Computed values

| formula | case | method | remark | result |
|---|---|---|---|---|
| rutile magnesium difluoride | Mo substituting for Mg | HSE06 | - | shortest Mo–F separation, defect charge 0 2.08 angstrom; off-center displacement of Mo (charge state 0) 0.00 angstrom; shortest Mo–F separation, defect charge -2 2.10 angstrom; off-center displacement of Mo (charge state -2) 0.81 angstrom |
| α-calcium difluoride | Mo substituting for Ca | DD-RSH-CAM | this charge state isn't settled | shortest Mo–F separation, defect charge +1 2.08 angstrom; off-center displacement of Mo (charge state +1) 0.00 angstrom; shortest Mo–F separation, defect charge 0 2.16 angstrom; off-center displacement of Mo (charge state 0) 0.00 angstrom; shortest Mo–F separation, defect charge -1 2.08 angstrom; off-center displacement of Mo (charge state -1) 1.04 angstrom |
| rhombohedral aluminium trifluoride | Mo substituting for Al | r2SCAN | - | shortest Mo–F separation, defect charge +2 1.86 angstrom; off-center displacement of Mo (charge state +2) 0.01 angstrom; shortest Mo–F separation, defect charge +1 1.94 angstrom; off-center displacement of Mo (charge state +1) 0.00 angstrom; shortest Mo–F separation, defect charge 0 2.02 angstrom; off-center displacement of Mo (charge state 0) 0.00 angstrom |